Computed values

optB88-vdW//r²SCAN+rVV10 run on model SiOCH: methylated a-SiO2, 2.8 Si-CH3 nm⁻², 1.4 OH nm⁻², reaction O-H* + Ru(tmm)(CO)3 → O-Ru(CO)3(tmm·H)* (Ru(tmm)(CO)3 = tricarbonyl(trimethylenemethane)ruthenium) at a full inhibitor layer of butyltrihydroxysilane (bound by Si(nBu)(OH)3 → SiC4H11O3* + H*; 2.8 per nm²), 1.45 nm² surface unit cell (remark: not checked against measurements; one patch of a glass that a learned potential made; the slab may have a lower form) finished: ΔE_rxn (separated reactants → adsorbed products) = 0.62 eV
optB88-vdW//rev-vdW-DF2 run on conversion of surface-bound cyclo[C(CHCH2)CCCHCH] to cyclo[C(CHCH)CCCHCH] by O adatoms, with OH* as co-product, on Ru(10-15) (remark: not checked against measurements) finished: energy of reaction with all species adsorbed separately = 0.34 eV
rev-vdW-DF2 run on reaction Mo(N(CH3)2)2* → Mo(CH3NCH2)(N(CH3)2)* + H* on Si-terminated hexagonal MoSi2(10-11) (remark: this method puts whole depositions too far uphill) finished: energy of reaction with all species adsorbed separately = -0.02 eV
optB88-vdW//rev-vdW-DF2 run on *C2H2 → *CHC + *H over Ni(111) (remark: not checked against measurements) finished: energy of reaction with all species adsorbed separately = 0.34 eV
HSE06-D3(BJ)//r²SCAN+rVV10 run on otherwise H-passivated Si(001)-2×1 surface with rebonded SB steps, reaction SiHCl(g) → SiHCl* (addition to dangling bonds; the Si atom bridges the two sites) at two neighbouring rebonded atoms at a step's foot (bare Si and bare Si), surface cell area 4.73 nm² (remark: not checked against measurements) finished: energy change on going from the separated reactants to the product = -3.83 eV
RPBE//rev-vdW-DF2 run on *CH3CH → *CH2CH + *H over Mo(111) (remark: not checked against measurements) finished: energy of reaction with all species adsorbed separately = -0.29 eV
r²SCAN+rVV10 run on unpassivated W(110) surface, reaction WCl4* → WCl3* + Cl* (further dissociation; following WCl5 → WCl4* + Cl*; the grafted W is bonded to four W of the surface), surface cell area 1.13 nm² (remark: not checked against measurements; other bonds change too) finished: energy of reaction = -1.58 eV
r²SCAN+rVV10//rev-vdW-DF2 run on *CH3CH2C(O)CHCCHC → *CH3CH2C(O)CHCCC + *H over Ir(211) (remark: not checked against measurements) finished: energy of reaction with all species adsorbed separately = 0.19 eV